We ran r²SCAN on Mg30ZnNbO32 [P4/mmm, no. 123] and found that its Nb magnetic moment is 1.43 μB.
We ran r2SCAN+rVV10 on Ac$_{4}$Ir$_{2}$S [R-3m, rhombohedral] and found that its V/N is 33 Å³ per atom.
We ran r2SCAN+U+rVV10 shifted to the HSE06 gap on FrNiI$_{3}$ [P6$_{3}$/mmc, hexagonal] and found that its refractive index for 589 nm light polarised normal to the c axis is 2.20 and its refractive index n$_{c}$ at 589 nm is 2.23.
When YCu$_{2}$ScTe$_{4}$ [P2/m, monoclinic] is calculated with r2SCAN+rVV10, the calculated bandgap is 0.3 eV.
We ran r²SCAN on PbP7 [P21/c] and found that its ratio of bulk to shear moduli (K/G) is 1.44, its longitudinal sound velocity is 4.06 km s⁻¹, its sound velocity v$_{T}$ (shear mode) is 2.44 km s⁻¹, its mean sound velocity v$_{m}$ is 2.70 km s⁻¹, its T$_{Debye}$ is 284 K and its κ$_{ph}$,min is 0.62 W/(m K).
When As2 Cu2 K3 Rb1 [#6] is calculated with r2SCAN+rVV10, the mean Rb Bader volume is 28.2 Å3, the mean K Bader volume is 22.7 Å3, the mean Cu Bader volume is 24.1 Å3 and the mean As Bader volume is 39.3 Å3.
When Na4La3NpTe8 [R-3m] is calculated with r2SCAN+rVV10, the electron occupation of the 5d subshell per lanthanum atom is 1.8, the electron occupation of the 4f subshell per lanthanum atom is 0.2, the occupied La 4f band center relative to the valence band maximum is -1.35 eV, the electron occupation of the 6d subshell per neptunium atom is 1.9, the electron occupation of the 5f subshell per neptunium atom is 4.2 and the occupied Np 5f band center relative to the valence band maximum is -0.57 eV.
When Rb$_{2}$ZnPdF$_{6}$ [Fm-3m, cubic] is calculated with HSE06, the calculated smallest direct band-gap energy E$_{g}$,dir is 3.48 eV.
We ran r²SCAN on tetragonal TiIr and found that its average partial charge on titanium by Bader partitioning is 1.54 e and its average partial charge on iridium by Bader partitioning is -1.54 e.
We ran r2SCAN+rVV10 on CsKReS4 [P21/m] and found that its mean Cs Bader volume is 36.3 Å3, its mean K Bader volume is 20.7 Å3, its mean Re Bader volume is 16.8 Å3 and its mean S Bader volume is 33.1 Å3.
We ran r2SCAN+rVV10 on CaGa$_{2}$Se$_{4}$ [Cccm, orthorhombic] and found that its absolute value of the nuclear quadrupole coupling constant of gallium is 9.99 MHz and its Ga NQR frequency ν$_{NQR}$ (highest line) is 5.27 MHz.
When HgF [I4/mmm, tetragonal] is calculated with r2SCAN+rVV10, the mean Hg Bader volume is 22.9 Å3 and the mean F Bader volume is 12.6 Å3.
When La$_{2}$NI$_{2}$Br [C2/m, monoclinic] is calculated with r2SCAN+rVV10, the absolute value of the nuclear quadrupole coupling constant of bromine is 55.2 MHz and the Br NQR frequency ν$_{NQR}$ (highest line) is 27.7 MHz.
When Na$_{6}$Cl$_{5}$F [C2/m, monoclinic] is calculated with r²SCAN, the V$_{zz}$(F) is 0.027 ×10²¹ V/m² and the F quadrupolar asymmetry parameter η$_{Q}$ is 1.
When TlSc(SeO$_{4}$)$_{2}$ [C2/m, monoclinic] is calculated with r²SCAN, the E$_{hull}$ is 0.0 meV atom⁻¹, the cohesive energy is 4.28 eV per atom, the calculated density is 4.43 g/cc and the formation enthalpy with spin-orbit coupling is -1.436 eV per atom.
We ran r²SCAN on PrRhSi$_{2}$ [Cmcm, orthorhombic] and found that its reflectance at 450 nm is 41 %, its reflectance at 550 nm is 46 %, its reflectance at 633 nm is 45 % and its reflectance at 650 nm is 45 %.
When Na$_{3}$Tm$_{2}$ScS$_{6}$ [C2/m, monoclinic] is calculated with r²SCAN, the average partial charge on sodium by Bader partitioning is 0.86 e, the average partial charge on thulium by Bader partitioning is 1.98 e, the average partial charge on scandium by Bader partitioning is 1.90 e and the average partial charge on sulfur by Bader partitioning is -1.41 e.
When Ti2Fe3Sn2 [R3m] is calculated with r²SCAN, the density of electronic states at ε$_{F}$ is 0.70 per eV per atom.
We ran r²SCAN on MgCu$_{2}$Au [Pmmn, orthorhombic] and found that its average partial charge on magnesium by Bader partitioning is 1.61 e, its average partial charge on copper by Bader partitioning is -0.20 e and its average partial charge on gold by Bader partitioning is -1.21 e.
When LiCo(SO$_{4}$)(OH) [P2$_{1}$/c, monoclinic] is calculated with r2SCAN+U, the largest sphere-integrated spin magnetisation is 2.60 μB, the average spin splitting in the highest 1 eV of occupied states is 0.025 eV, the avg. spin splitting (CBM to CBM + 1 eV) is 0.005 eV and the relative energy of the lowest-lying non-altermagnetic spin structure (lowest altermagnet taken as zero) is 0.0 meV per magnetic atom.
We ran r2SCAN+rVV10 on Ag$_{4}$HgCl$_{8}$ [P-1, triclinic] and found that its mean Ag Bader volume is 17.9 Å3, its mean Hg Bader volume is 20.7 Å3 and its mean Cl Bader volume is 28.0 Å3.
When Rh$_{2}$CoGa [Fm-3m, cubic] is calculated with r²SCAN, the electron occupation of the 4p subshell per gallium atom is 2.3 and the normalized first moment of the occupied Ga 4p projected density of states about E$_{F}$ is -3.95 eV.
When Y$_{3}$MgO [Pm-3m, cubic] is calculated with r²SCAN, the density of electronic states at ε$_{F}$ is 0.45 per eV per atom.
When Gd3GaS6 [Cmc21] is calculated with r²SCAN, the net spin moment is 0.0 Bohr magnetons per atom.
When ScHfPTe [R3m] is calculated with r²SCAN, the Hf–P nearest-neighbor distance is 2.56 Å, the Sc–P nearest-neighbor distance is 2.61 Å and the Hf–Te nearest-neighbor distance is 2.96 Å.
When IrIn$_{3}$ [Pnma, orthorhombic] is calculated with r²SCAN (remark: metallic, and in good metals electrons carry most of the heat), the ratio of bulk to shear moduli (K/G) is 2.68, the longitudinal sound velocity is 3.88 km s⁻¹, the sound velocity v$_{T}$ (shear mode) is 1.94 km s⁻¹, the mean sound velocity v$_{m}$ is 2.17 km s⁻¹, the T$_{Debye}$ is 235 K and the κ$_{ph}$,min is 0.57 W/(m K).
We ran r²SCAN on NaHgIn [P-6m2] and found that its electron occupation of the 5d subshell per mercury atom is 9.9, its normalized first moment of the occupied Hg 5d projected density of states about E$_{F}$ is -7.65 eV, its electron occupation of the 5s subshell per indium atom is 1.5, its normalized first moment of the occupied In 5s projected density of states about E$_{F}$ is -5.30 eV, its electron occupation of the 5p subshell per indium atom is 2.7 and its normalized first moment of the occupied In 5p projected density of states about E$_{F}$ is -2.30 eV.
When In(NH$_{3}$)(NH$_{2}$)F$_{2}$ [P2$_{1}$/c, monoclinic] is calculated with r2SCAN+rVV10, the elastic tensor component C$_{44}$ is 17.1 GPa, the elastic tensor component C$_{55}$ is 26.7 GPa, the elastic tensor component C$_{66}$ is 15.1 GPa, the elastic tensor component C$_{15}$ is 3.2 GPa, the elastic tensor component C$_{25}$ is 10.5 GPa and the elastic tensor component C$_{35}$ is 4.4 GPa.
When CsCd$_{4}$As$_{3}$ [R-3m, rhombohedral] is calculated with HSE06, the calculated smallest direct band-gap energy E$_{g}$,dir is 0.08 eV and the calculated band-gap energy (incl. SOC) is 0.00 eV.
When C$_{5}$H$_{6}$N$_{2}$O$_{4}$ [C2/c, monoclinic] is calculated with r2SCAN+rVV10, the electron effective mass m$_{n}$* (density of states) is 10 m₀, the effective density of states in the conduction band at 300 K is 7.9e+20 cm⁻³, the spacing of the two lowest CBs is 0.01 eV, the m$_{h}$ is 9.1 m₀, the hole density-of-states effective mass is 12 m₀ and the effective valence band density of states (300 K) is 1.1e+21 cm⁻³.
We ran r2SCAN+SOC on PbSnBrCl$_{3}$ [Cmcm, orthorhombic] and found that its spin splitting ΔE$_{VB}$ is 0.00 meV, its valence-band spin-splitting coefficient α is 0.00 eV Å, its conduction-electron spin splitting is 0.00 meV and its conduction-band spin-splitting coefficient α is 0.00 eV Å.
We ran r²SCAN on K$_{2}$Cu$_{2}$TeO$_{6}$ [C2/m, monoclinic] and found that its electron m* (∥ b) is 10 m₀ and its a-axis electron effective mass is 23 m₀.